DFT results

* TS1 for Si–O bond cleavage in Si(OH)$_{3}$-OSiH$_{3}$ (SiO$_{2}$ cluster model) by aqueous NH$_{2}$O⁻, 3 further explicit waters, etchant at 1 mol/L, associative path; at this point: Si-O forms: ωB97M-V/SMD//B3LYP-D4 Si-O Wiberg bond order (bond to the leaving group) 0.62, intrinsic atomic orbital charge on the central Si 1.87 e, intrinsic atomic orbital charge on the leaving O -1.04 e, Si-O Wiberg bond order (forming bond) 0.24
* the second intermediate in the aqueous cleavage of the Si-O bond of SiF3-OGe(OH)3 (a cluster model of SiGe's oxide) by HF with H3O⁺, 3 further explicit waters, etchant at 1 mol/L, its parts already together, associative path; at this point: adduct: ωB97M-V/SMD//B3LYP-D4 Si-O Wiberg bond order (bond to the leaving group) 0.50, intrinsic atomic orbital charge on the central Si 1.99 e, intrinsic atomic orbital charge on the leaving O -0.91 e
* intermediate in the aqueous cleavage of the Si-O bond of Si(OH)3-OCH3 (a cluster model of deposited SiO2) by acid hydrolysis with H3O⁺, 3 further explicit waters, etchant at 1 mol/L, associative path; at this point: adduct: ωB97M-V/SMD//B3LYP-D4 Si-O Wiberg bond order (bond to the leaving group) 0.38, intrinsic atomic orbital charge on the central Si 1.89 e, intrinsic atomic orbital charge on the leaving O -0.56 e
* the second intermediate in the aqueous cleavage of the Si-O bond of Si(OSi(OH)3)F2-OSi(OH)3 (a cluster model of SiO2) by F⁻, 3 further explicit waters, etchant at 1 mol/L, associative path; at this point: adduct: ωB97M-V/SMD//B3LYP-D4 Si-O Wiberg bond order (bond to the leaving group) 0.56, intrinsic atomic orbital charge on the central Si 1.94 e, intrinsic atomic orbital charge on the leaving O -1.04 e
* third transition state in the aqueous cleavage of the Si-O bond of SiF3-OPO(OH)2 (a cluster model of phosphosilicate glass) by HF2⁻, 3 further explicit waters, etchant at 1 mol/L, associative path; at this point: Si-F forms and 3 H transfers: ωB97M-V/SMD//B3LYP-D4 Si-O Wiberg bond order (bond to the leaving group) 0.54, intrinsic atomic orbital charge on the central Si 2.00 e, intrinsic atomic orbital charge on the leaving O -0.98 e, Si-F Wiberg bond order (forming bond) 0.09
* second transition state in the aqueous cleavage of the Si-O bond of Si(OSiH3)2(NH2)-OSiH3 (a cluster model of silicon oxynitride) by water, 3 further explicit waters, in pure water, associative path; at this point: Si-O breaks and H transfer: ωB97M-V/SMD//B3LYP-D4 Si-O Wiberg bond order (bond to the leaving group) 0.10, intrinsic atomic orbital charge on the central Si 1.91 e, intrinsic atomic orbital charge on the leaving O -1.05 e
* the second transition state in the aqueous cleavage of the Si-O bond of Si(OSiH3)2(CH3)-OSiH3 (a cluster model of a low-k organosilicate) by OH⁻ with N(CH3)4⁺, 3 further explicit waters, etchant at 1 mol/L, its parts already together, associative path; at this point: Si-O breaks: ωB97M-V/SMD//B3LYP-D4 Si-O Wiberg bond order (bond to the leaving group) 0.21, intrinsic atomic orbital charge on the central Si 1.76 e, intrinsic atomic orbital charge on the leaving O -1.02 e
* intermediate in the aqueous cleavage of the Si-O bond of Si(C2H5)(OH)2-OSiH3 (a cluster model of a low-k film or a silane's monolayer) by OH⁻, 3 further explicit waters, etchant at 1 mol/L, associative path; at this point: adduct: ωB97M-V/SMD//B3LYP-D4 Si-O Wiberg bond order (bond to the leaving group) 0.47, intrinsic atomic orbital charge on the central Si 1.75 e, intrinsic atomic orbital charge on the leaving O -1.02 e
* fourth transition state in the aqueous cleavage of the Si-O bond of Si(OSiH3)(OH)2-OSiH3 (a cluster model of SiO2) by water (helped by NH4⁺), 3 further explicit waters, etchant at 1 mol/L, associative path; at this point: Si-O breaks: ωB97M-V/SMD//B3LYP-D4 Si-O Wiberg bond order (bond to the leaving group) 0.24, intrinsic atomic orbital charge on the central Si 1.89 e, intrinsic atomic orbital charge on the leaving O -0.86 e
* second transition state in the aqueous cleavage of the Si-O bond of Si(OSiH3)2F-OSiH3 (a cluster model of SiO2) by water (helped by H2PO4⁻), 3 further explicit waters, etchant at 1 mol/L, associative path; at this point: H transfer: ωB97M-V/SMD//B3LYP-D4 Si-O Wiberg bond order (bond to the leaving group) 0.65, intrinsic atomic orbital charge on the central Si 1.89 e, intrinsic atomic orbital charge on the leaving O -0.99 e
* third intermediate in the aqueous cleavage of the Si-O bond of Si(OH)F2-OSiH3 (a cluster model of SiO2) by HF2⁻, 4 further explicit waters, etchant at 1 mol/L, associative path; at this point: adduct: ωB97M-V/SMD//B3LYP-D4 Si-O Wiberg bond order (bond to the leaving group) 0.39, intrinsic atomic orbital charge on the central Si 1.97 e, intrinsic atomic orbital charge on the leaving O -0.85 e
* fourth transition state in the aqueous cleavage of the Si-O bond of Si(NHSiH3)(OSiH3)(OH)-OSiH3 (a cluster model of silicon oxynitride) by water (helped by H3PO4), 3 further explicit waters, etchant at 1 mol/L, associative path; at this point: Si-O breaks: ωB97M-V/SMD//B3LYP-D4 Si-O Wiberg bond order (bond to the leaving group) 0.20, intrinsic atomic orbital charge on the central Si 1.88 e, intrinsic atomic orbital charge on the leaving O -0.87 e
* first intermediate in the aqueous cleavage of the Si-O bond of Si(OSiH3)2(NH2)-OSiH3 (a cluster model of silicon oxynitride) by water (helped by H3PO4), 3 further explicit waters, etchant at 1 mol/L, associative path; at this point: adduct: ωB97M-V/SMD//B3LYP-D4 Si-O Wiberg bond order (bond to the leaving group) 0.71, intrinsic atomic orbital charge on the central Si 1.87 e, intrinsic atomic orbital charge on the leaving O -1.01 e
* second reaction intermediate (IM2) in the aqueous-phase Si–O scission of the SiO$_{2}$ model cluster Si(OSiH$_{3}$)$_{3}$-OH by H$_{3}$PO$_{4}$, 3 further explicit waters, etchant at 1 mol/L, associative path; at this point: adduct: ωB97M-V/SMD//B3LYP-D4 Si-O Wiberg bond order (bond to the leaving group) 0.34, intrinsic atomic orbital charge on the central Si 1.88 e, intrinsic atomic orbital charge on the leaving O -0.69 e
* first intermediate in the aqueous cleavage of the Si-O bond of Si(OH)2-O in the ring Si(OH)2O(SiH2O)3 (a cluster model of SiO2) by HF, 3 further explicit waters, etchant at 1 mol/L, associative path; at this point: adduct: ωB97M-V/SMD//B3LYP-D4 Si-O Wiberg bond order (bond to the leaving group) 0.64, intrinsic atomic orbital charge on the central Si 1.90 e, intrinsic atomic orbital charge on the leaving O -1.00 e, Si-F Wiberg bond order (new bond) 0.45
* second intermediate in the aqueous cleavage of the Si-O bond of SiF3-OSO2OH (a cluster model of SiO2 in sulfuric acid) by HF2⁻, 3 further explicit waters, etchant at 1 mol/L, associative path; at this point: adduct: ωB97M-V/SMD//B3LYP-D4 Si-O Wiberg bond order (bond to the leaving group) 0.47, intrinsic atomic orbital charge on the central Si 1.99 e, intrinsic atomic orbital charge on the leaving O -0.95 e